Calculations on the Ru monomer on Mo(110) with a quarter of the first-layer atoms replaced by Mn with DFT (PBEsol) (remark: the added element's arrangement is assumed) yield a nearest-neighbor Mn distance at the lowest-energy site of 2.20 angstrom, a zad − z_top(clean) at the lowest-energy site of 1.50 angstrom, a Bader charge at the most stable site of -0.55 e and an adatom local spin magnetic moment, magnitude, by Hirshfeld analysis at the energetically most favorable site of 0.07 μB.